Simulation summary

formula  space group  system  theory  remark  result
gaseous Mo(CNMe)  -  name: (methyl isocyanide)molybdenum  G0W0@ωB97X-D3(BJ)//ωB97X-D3(BJ)  not checked against measurements; a ground state's spin is unsure  binding energy of occupied level 1 (counted from the highest, with levels of like energy grouped) 6.3 eV; binding energy of occupied level 2 (counted from the highest, with levels of like energy grouped) 7.2 eV; binding energy of occupied level 3 (counted from the highest, with levels of like energy grouped) 7.7 eV; binding energy of occupied level 4 (counted from the highest, with levels of like energy grouped) 7.9 eV; binding energy of occupied level 5 (counted from the highest, with levels of like energy grouped) 10.9 eV; binding energy of occupied level 6 (counted from the highest, with levels of like energy grouped) 10.9 eV
(V_O + N) near the interface of amorphous SiO2 with overlying monoclinic HfO2(001)  -  at a depth of 1.5 Å in monoclinic HfO2 from interface 1  r2SCAN meta-GGA  one site in one model; a lower state of another sort isn't counted; the defect moves or rebonds away from this site; includes a wider rearrangement of the stack; not checked against measurements  binding energy (positive if bound) relative to a free N atom (Fermi level at the VBM of monoclinic HfO2) 3.58 eV
copper  Fm-3m  Ti randomly substituted for Cu, defect-to-lattice-site ratio 5.8:100  LDA on PBEsol geometries  -  density of states at the Fermi level 0.43 states/(eV atom)
amorphous In-Ga-Zn-O (In:Ga:Zn = 3:1:1)  -  O atom (bonded to 3 In and 1 Ga; 3.78 Å from the defect) at an O vacancy with one H 3.6 Å away (charge -1; as H on metal; the missing O was bonded to 2 In and 1 Zn; the metals nearest to the vacant site are In at 1.6 Å, In at 2.1 Å, In at 2.2 Å, Zn at 2.6 Å and Zn at 3.1 Å)  r2SCAN meta-GGA  such values missed their lab check; a learned potential made the glass; it may ionize in a larger cell; metals trap two of the electrons, and in HSE06 such forms are almost never as stable as charge +1; the sign means little, as η is near 1  quadrupole coupling C_Q of ¹⁷O -2.57 MHz; field-gradient asymmetry η 0.99
amorphous In-Ga-Zn oxide (In:Ga:Zn = 2:3:1)  -  O atom (bonded to 2 Ga and 1 Zn at 1.82 to 1.98 Å), defect-free, quenched sample 4  r2SCAN with semicore states  such values missed their lab check; a learned potential made the glass  quadrupole coupling C_Q of ¹⁷O 3.93 MHz
sapphire (aluminum(III) oxide)  -  Tc substituting for Al, charge +1, spin 3/2, about C3 symmetry, nucleus: O with 3 Al at 1.86 to 2.01 Å and 1 Tc at 1.96 Å, 1.96 Å from the atom with the most spin, mean of 3 alike  r2SCAN on HSE06 geometries  in a test radical the isotropic part was over 25% off the all-electron value  isotropic ¹⁷O hyperfine coupling a -5.32 MHz; axial ¹⁷O hyperfine coupling b (A∥ = a + 2b) 3.13 MHz
reaction Zr(CH3NCH2)* → Zr* + CH3NCH2* on Al-terminated D023-ZrAl3(110)  -  -  optB88-vdW//rev-vdW-DF2  this method puts whole depositions too far uphill  reaction energy (each species adsorbed separately) 0.65 eV
bare InN(11-20)  -  reaction C3H8(g) → CH(CH3)2* + H* (dissociative adsorption; CH(CH3)2 goes to the In atom and H to the N atom) at two bonded surface atoms (bare In and bare N), 1.40 nm² surface cell  r2SCAN+rVV10  not checked against measurements  adsorption energy before reaction (negative if bound) -0.51 eV; reaction energy (from the separated reactants to the product, at the best site found) -1.08 eV
Al0.75Sc0.25N in the flat-layer P6_3/mmc-type hexagonal structure (planarity imposed), with Mg on 8.33% and Si on 8.33% of cation sites  -  0 GPa, Al28Sc12Si4Mg4N48 quasirandom supercell, single configuration  r2SCAN+rVV10  -  volume per cation site 21.29 Å³; c/a ratio 1.250
hydroxyl-covered monoclinic HfO2(-111) with OH densities of 2.3 nm⁻² (terminal) and 2.3 nm⁻² (bridging)  -  surface Hf atom (bonded to 6 O and H; 1.7 Å below the adsorbate-free surface's top heavy atom) beside intact adsorbed Hf(NEt2)4, at a coverage of 0.57/nm²  r2SCAN on r2SCAN+rVV10 geometries  at best metastable, as a reacted form is lower  Bader charge of Hf (ground state) 2.63 e
reaction Ni(dmap)2* → Ni(dmap)* + dmap* on Ni/Si-terminated NiSi(111) precovered with 13.0 Si per nm²  -  1.54 nm² cell, dmap: 1-dimethylamino-2-propoxide  rev-vdW-DF2  this method missed its lab check on clean surfaces' barriers; the surface itself rearranges; the search may have missed a lower arrangement of the layer  reverse activation barrier from the separately adsorbed products 3.63 eV
amorphous In-Ga-Zn oxide (In:Ga:Zn = 2:1:1)  -  O atom (bonded to 3 In and 1 Ga; 3.11 Å from the defect) at interstitial H (charge +1; as a hydroxyl; nearest metals In at 2.5 Å, In at 2.5 Å, Ga at 2.5 Å, Ga at 2.5 Å and In at 2.9 Å)  HSE06 on r2SCAN geometries  such values missed their lab check; a learned potential made the glass  quadrupole coupling C_Q of ¹⁷O -2.62 MHz